DFT results

crystal & case & theory & remark & result \\
\hline
F at the Σ13 (510)[001] symmetric tilt grain boundary in bcc W & most stable interstitial site, one solute atom per 0.77 nm² & DFT (r2SCAN) & this method missed its lab check & segregation energy from substitutional solution in bulk tungsten (negative when the solute is bound) -3.70 eV \\
Ru at the W(001)/TiN(001) coincidence interface & Γ = 1/0.80 atoms/nm², 8:9 interface supercell, twisted by 45°, TiN lattice strained -0.2% and -0.2% & DFT (r2SCAN) & not checked against measurements; an idealized interface, with no sites tried inside the TiN & segregation energy at the most stable site, relative to a substitutional site in bulk W (negative = favorable segregation) -1.84 eV \\